First-principles data

trigonal SrMgZnP₂ (No. 156) by r2SCAN+rVV10 => magnetic moment 0.00 μB/atom
LaGa(BO3)2 (R-3) by HSE => calculated band gap 6.74 eV
KLuYSbO6 (C2) by r²SCAN => magnetic moment 0.00 μB/atom
rock salt cadmium sulfide (No. 225) by HSE => calculated band gap 1.23 eV [measured: CdS (greenockite, P63mc): band gap 2.4 eV]
alpha-aluminum fluoride, temperature: 300 by Boltzmann equation in PET-MAD, on a structure that the potential relaxed and DFT didn't => mean lattice thermal conductivity at 300 K by the Boltzmann equation in a learned potential 19.34 W/(m K), lattice thermal conductivity in its best direction at 300 K by the Boltzmann equation in a learned potential 23.76 W/(m K), lattice thermal conductivity in its worst direction at 300 K by the Boltzmann equation in a learned potential 17.13 W/(m K), ratio of the best direction's lattice thermal conductivity to the worst's at 300 K by the Boltzmann equation in a learned potential 1.39, mean lattice thermal conductivity with one isotope of each element at 300 K by the Boltzmann equation in a learned potential 19.34 W/(m K), mean width of the phonons, as a share of their frequency, at 300 K by the Boltzmann equation in a learned potential 1.10 % [measured: AlF3 (phase not stated): thermal conductivity 0.31 W/(m K) (cross-plane, 0.194-0.544 um film on sapphire)]
pyrochlore gadolinium hafnate by r²SCAN => calculated band gap 3.96 eV
NbZnSi (Cmcm) by r2SCAN+D4 => shear modulus 75 GPa, Young's modulus 191 GPa
tetragonal CuMg₂InTe₄ (No. 121) by r2SCAN+rVV10 => volume 31.6 Å³/atom
Ta2VW2C2 (I4/mmm) by GGA-PBEsol => shear modulus 148 GPa, Young's modulus 382 GPa
tetragonal AgCl (silver chloride) (No. 129) by HSE => calculated least direct gap 3.08 eV [measured: AgCl (Fm-3m): smallest direct gap 5.15 eV (single crystal, direct transition at zone centre)]
tetragonal CdP₂ (cadmium diphosphide) (No. 98) by G0W0 from r2SCAN (with r2SCAN's spin-orbit coupling added) => calculated least direct gap by G0W0 with spin-orbit coupling 2.17 eV, calculated excess of the least direct gap over the band gap by G0W0 with spin-orbit coupling 0.72 eV
Mg14CdZnO16 (P4/mmm), (001) surface by r²SCAN => surface energy 0.97 J/m2
LiWSbO6 (R3) by r²SCAN => calculated band gap 3.07 eV
tetragonal LaScNi₂Bi₂ (No. 115) by r²SCAN => shear modulus 47 GPa, Young's modulus 119 GPa
NiNb2O6 (Pbcn) by r2SCAN+U => formation energy -2.61 eV/atom
(120)-oriented orthorhombic Cs₃BiTe₃ surface (No. 62) by r2SCAN+rVV10 => surface energy 0.26 J/m2
Ag2MgF8 (P21/c) by r²SCAN => bulk modulus 31 GPa
(210)-oriented full-Heusler Co₂MnSn surface by r²SCAN => work function 4.22 eV
trigonal Ga₂Ge₂SeS (No. 156) by r2SCAN+D4 => bulk modulus 39 GPa
rhombohedral AlRe₃O₁₂ (aluminum perrhenate) (No. 161) by r2SCANh, of the electrons alone, at long wavelengths => birefringence 0.030, refractive index 1.618
CsFe2As2 (I4/mmm), (001) surface by r²SCAN (remark: may be polar) => surface energy 0.74 J/m2
(100)-oriented cubic Ca₃AlN surface (No. 221) by r²SCAN => work function 2.70 eV
tetragonal Rh₃Zn₂Al (No. 123) by r²SCAN => shear modulus 99 GPa, Young's modulus 256 GPa
BaSn2Te3 (P-3m1), carriers: both by PBEsol, with HSE06's band energies => electron mobility from full matrix elements, along the best axis 280 cm²/(V s), electron mobility in the basal plane, where the crystal is tetragonal, trigonal or hexagonal 280 cm²/(V s), electron mobility along c, where the crystal is tetragonal, trigonal or hexagonal 83 cm²/(V s), weighted electron mobility, the mobility times the density-of-states mass to the power 3/2 26 cm²/(V s), momentum relaxation time of electrons 25 fs, size of the Seebeck coefficient with 10¹⁸ electrons per cm³, by that model 300 μV/K
monoclinic KNa₃InGa₃BiSb₁₅ (No. 6) by r2SCAN's bands fitted to HSE06's (with spin-orbit coupling) => band gap of the bands used, in HSE06 with spin-orbit coupling 0.51 eV
hexagonal CaGa₂N₂ (No. 194) by HSE => calculated band gap 2.42 eV
(001)-oriented monoclinic YTa₂O₅N surface (No. 4) by r²SCAN => ionization potential 5.48 eV
TaMo2S6 (P63/mcm) by r²SCAN => bulk modulus 42 GPa
monoclinic RaPbF₆ (No. 14) by r²SCAN => calculated least direct gap 3.35 eV
alpha-germanium nitride by r²SCAN => density 5.24 g/cm³, energy above competing phases -155 meV/atom, cohesive energy 4.56 eV/atom [measured: density 5.25 g/cm³ (α)]
Mg2AsI6F (P-1) by r2SCAN with independent particles and HSE06's gap => Abbe number 7.9, spread of the onset of absorption between polarisations 0.15 eV, electronic permittivity by independent particles 4.81, limiting solar efficiency of a film 500 nm thick 2.5 %, absorption coefficient at 589 nm 0.00 per μm
Ta2V3Ge (P63/mmc) by r²SCAN => shear modulus 70 GPa, Young's modulus 189 GPa